When a surface Al atom (bonded to 5 O; 1.5 Å below the adsorbate-free surface's top heavy atom) beside intact adsorbed MoF6 on pristine (0001) facet of α-phase Al2O3 (adsorption density 0.73 nm⁻²) is calculated with PBEsol ΔSCF on r2SCAN+rVV10 geometries (remark: its lab check passed, but had no case like this; partly dissociated, with a bond stretched by over 18%; its calibration, in a metal, may not carry over; at best metastable, as a reacted form is lower; a bond of the surface opens), the Al 2p3/2 XPS peak position on a binding-energy scale zeroed at the adsorbate-free surface's vacuum level and calibrated with one measured line is 78.71 eV.